ferroelectric orthorhombic (Pca2_1) ZrO2 with 6.25% uncompensated oxygen vacancies (per O site), stress-free Zr32O60 supercell, uniform polarization switching through the Pbcm phase, oxygen passing through the cation planes; r²SCAN (remark: the same calculation in r2SCAN+rVV10 missed its lab check; real films switch at far lower fields); intrinsic coercive field from the path's steepest slope (forward): 11.7 MV/cm; intrinsic coercive field from the path's steepest slope (backward): 11.5 MV/cm
Li and In co-doped wurtzite ZnO (4.17% and 4.17% of cation sites, respectively), zero stress, single Zn44Li2In2O48 SQS, homogeneous polarization switching via the nonpolar h-BN-like phase; r2SCAN+rVV10 (remark: this method missed its lab check; real films switch at far lower fields); intrinsic coercive field from the path's steepest slope (forward): 14.6 MV/cm; intrinsic coercive field from the path's steepest slope (backward): 14.2 MV/cm
ZrO2 in the polar orthorhombic Pca2_1 phase, (111) film, ε_biax = +3%, homogeneous ferroelectric switching, layer-swapping path (polar to spacer, spacer to polar); r²SCAN (remark: the same calculation in r2SCAN+rVV10 missed its lab check; another path to the same state is lower; real films switch at far lower fields); intrinsic coercive field from the path's steepest slope (forward): 10.0 MV/cm; intrinsic coercive field from the path's steepest slope (backward): 10.0 MV/cm
polar orthorhombic ZrO2 (space group 29) with cation-site Al at 6.25% and compensating O vacancies on 1.56% of the O sublattice, (001) epitaxial film, biaxial strain of -3%, alloy modelled by one Zr30Al2O63 SQS, spatially uniform switching via a tetragonal structure; r²SCAN (remark: the same calculation in r2SCAN+rVV10 missed its lab check; real films switch at far lower fields); intrinsic coercive field from the path's steepest slope (forward): 8.8 MV/cm; intrinsic coercive field from the path's steepest slope (backward): 7.1 MV/cm